Simulation summary

Within r2SCAN, B$_{2}$AsN (#115) is found to have a lowest q = 0 optical phonon frequency ν$_{opt}$ (minus sign if imaginary) of 326.3 cm⁻¹. GeSi$_{2}$ (#141) was studied in HSE12s, where its calculated band gap E$_{g}$ equals 1.03 eV. Within WC, ScInGa$_{2}$N$_{4}$ (#156) is found to have a calculated band gap E$_{g}$ of 1.09 eV. Within vdW-DF-cx, BaSiF$_{6}$ (#225) (+4.5% (001) biaxial strain, out-of-plane dimension fixed) is found to have a strain energy of 27.72 meV atom⁻¹ and an average in-plane stress (tensile positive) of 4.181 GPa.